Computed values

HSE06 predicts that a Ga-site vacancy close to the Al2O3/In0.5Ga0.5As(001) interface (As-terminated substrate) (2.4 Å deep in In0.5Ga0.5As at the lower interface 2, As-terminated In0.5Ga0.5As(001)/Al2O3, 4 As neighbours) (remark: one site in one model; one charge is only metastable; the defect moves or rebonds away from this site; this method missed its lab check; includes rebonding) has a vertical charge transition level above the In0.5Ga0.5As VBM (charge 0 → +1) of 0.52 eV, a lattice relaxation energy following the vertical 0 → +1 transition of 0.60 eV and a mass-weighted structural difference between the equilibrium geometries in charge states +1 and 0 of 7.0 amu^½ Å.